Computed values

We ran r²SCAN on Br1 C3 Sr1 in P2$_{1}$/m, No. 11 (temperature: 700, phases: crystal) and found that its volume of the crystal at 700 K, by ab initio dynamics is 16.54 Å³ per atom.